First-principles data

Q: What does PBEsol give for monoclinic Ag2Cu2TeO6 (#12) (remark: not the ground state)?
A: The bulk modulus B is 54 GPa.

Task: estimate the PBEsol result for tetragonal Ta5VMo4 (#123).
Answer: bulk modulus B 236 GPa

Task: estimate the MACE-MPA-0+D3(BJ) (machine-learned potential) result for orthorhombic SrZnOTe (#36).
Answer: bulk modulus B 51 GPa

Task: estimate the PET-OMat-S (machine-learned potential) result for monoclinic ordered NbPdSi0.25Ge0.75 (#6).
Answer: bulk modulus B 179 GPa

Q: What does r2SCAN give for trigonal ordered Ba0.75Sr0.25Si2 (#164)?
A: The bulk modulus B is 57 GPa.

Q: What does PET-OMat-S (machine-learned potential) give for tetragonal ordered YSc0.5Al0.5N2 (#82)?
A: The bulk modulus B is 131 GPa.

Task: estimate the PBEsol result for tetragonal Nb2TiMoC4 (#119).
Answer: bulk modulus B 319 GPa

Q: What does SevenNet-0 (machine-learned potential) give for HfTi5Ga6 (Immm)?
A: The bulk modulus B is 119 GPa.

Q: What does rVV10 give for V3S2 (I4/mmm)?
A: The bulk modulus B is 77 GPa.

Q: What does MACE-MPA-0 (machine-learned potential) give for monoclinic Nb8BC3 (#12)?
A: The bulk modulus B is 237 GPa.

Task: estimate the PET-MAD-S 1.6 (machine-learned potential) result for cubic Ti3Ga2N (#213).
Answer: bulk modulus B 128 GPa

Q: What does PBEsol give for tetragonal CaTiIr2Ge (#119)?
A: The bulk modulus B is 143 GPa.

Q: What does r2SCAN give for monoclinic Fe3Pt6MnNi2 (#12) (remark: not the ground state)?
A: The bulk modulus B is 216 GPa.

Q: What does PBEsol give for orthorhombic K2SiP2 (#72)?
A: The bulk modulus B is 27 GPa.

Q: What does PBEsol give for tetragonal ordered Mg0.5Cd0.5Te (#122)?
A: The bulk modulus B is 39 GPa.

Task: estimate the PBEsol result for monoclinic InAl2C (#12).
Answer: bulk modulus B 103 GPa

Task: estimate the rVV10 result for MoSn4S10 (C2/m).
Answer: bulk modulus B 38 GPa

Task: estimate the PBEsol result for monoclinic Rb2Li4Ac2Bi3Sb (#8).
Answer: bulk modulus B 23 GPa

Task: estimate the PBEsol result for Rh4Pt5Zn (P4/mmm).
Answer: bulk modulus B 270 GPa

Task: estimate the MACE-MPA-0+D3(BJ) (machine-learned potential) result for monoclinic In2AlTeSe2 (#8).
Answer: bulk modulus B 26 GPa

Q: What does PET-OMAD-S (machine-learned potential) give for tetragonal Hf3RhCu2 (#123)?
A: The bulk modulus B is 140 GPa.

Task: estimate the PBEsol result for Cs2YbBrCl3 (Immm).
Answer: bulk modulus B 20 GPa

Q: What does PBEsol give for hexagonal MgZr6Sn (#187)?
A: The bulk modulus B is 99 GPa.

Q: What does PET-OMat-S (machine-learned potential) give for tetragonal Zr4PtGa (#97)?
A: The bulk modulus B is 109 GPa.